{"compound": "mercury tantalum sulfide HgTaS2", "space_group": "R-3m", "method": "G0W0@r2SCAN", "band narrowing at EF from r2SCAN to G0W0 [%]": -2, "width of the occupied bands in r²SCAN-based single-shot GW [eV]": 7.35, "Fermi-level renormalisation factor Z from single-shot GW on r²SCAN": 0.69}
{"compound": "KNbO2F", "space_group": "P4/mmm", "method": "G0W0@r2SCAN", "band narrowing at EF from r2SCAN to G0W0 [%]": 11, "width of the occupied bands in r²SCAN-based single-shot GW [eV]": 1.11, "Fermi-level renormalisation factor Z from single-shot GW on r²SCAN": 0.59}
{"compound": "bismuth indium oxide Bi5In2O12", "space_group": "C2/m", "method": "G0W0@r2SCAN", "band narrowing at EF from r2SCAN to G0W0 [%]": -11, "width of the occupied bands in r²SCAN-based single-shot GW [eV]": 6.15, "Fermi-level renormalisation factor Z from single-shot GW on r²SCAN": 0.59}
{"compound": "barium bismuthate (BaBiO3)", "space_group": "Pm-3m", "method": "G0W0@r2SCAN", "band narrowing at EF from r2SCAN to G0W0 [%]": -6, "width of the occupied bands in r²SCAN-based single-shot GW [eV]": 14.49, "Fermi-level renormalisation factor Z from single-shot GW on r²SCAN": 0.68}
{"compound": "orthorhombic CaNbO3", "method": "G0W0@r2SCAN", "band narrowing at EF from r2SCAN to G0W0 [%]": 8, "width of the occupied bands in r²SCAN-based single-shot GW [eV]": 0.94, "Fermi-level renormalisation factor Z from single-shot GW on r²SCAN": 0.60}
{"compound": "indium selenide In3Se4", "space_group": "R-3m", "method": "G0W0@r2SCAN", "band narrowing at EF from r2SCAN to G0W0 [%]": -4, "width of the occupied bands in r²SCAN-based single-shot GW [eV]": 7.52, "Fermi-level renormalisation factor Z from single-shot GW on r²SCAN": 0.70}
{"compound": "barium niobium sulfide BaNb3S6", "space_group": "P-62m", "method": "G0W0@r2SCAN", "band narrowing at EF from r2SCAN to G0W0 [%]": -3, "width of the occupied bands in r²SCAN-based single-shot GW [eV]": 0.79, "Fermi-level renormalisation factor Z from single-shot GW on r²SCAN": 0.60}
{"compound": "SnCl3", "space_group": "R-3c", "method": "G0W0@r2SCAN", "band narrowing at EF from r2SCAN to G0W0 [%]": -13, "width of the occupied bands in r²SCAN-based single-shot GW [eV]": 1.45, "Fermi-level renormalisation factor Z from single-shot GW on r²SCAN": 0.59}
{"compound": "Nb2O3F3", "space_group": "R-3m", "method": "G0W0@r2SCAN", "band narrowing at EF from r2SCAN to G0W0 [%]": 9, "width of the occupied bands in r²SCAN-based single-shot GW [eV]": 0.48, "Fermi-level renormalisation factor Z from single-shot GW on r²SCAN": 0.57}
{"compound": "barium mercury tantalum oxide Ba2HgTaO6", "space_group": "Fm-3m", "method": "G0W0@r2SCAN", "band narrowing at EF from r2SCAN to G0W0 [%]": -10, "width of the occupied bands in r²SCAN-based single-shot GW [eV]": 4.72, "Fermi-level renormalisation factor Z from single-shot GW on r²SCAN": 0.59}
{"compound": "Nb3O5F4", "space_group": "C2/m", "method": "G0W0@r2SCAN", "band narrowing at EF from r2SCAN to G0W0 [%]": 3, "width of the occupied bands in r²SCAN-based single-shot GW [eV]": 0.37, "Fermi-level renormalisation factor Z from single-shot GW on r²SCAN": 0.55}
{"compound": "sodium tin sulfide NaSnS2", "space_group": "Fd-3m", "method": "G0W0@r2SCAN", "band narrowing at EF from r2SCAN to G0W0 [%]": -1, "width of the occupied bands in r²SCAN-based single-shot GW [eV]": 1.12, "Fermi-level renormalisation factor Z from single-shot GW on r²SCAN": 0.63}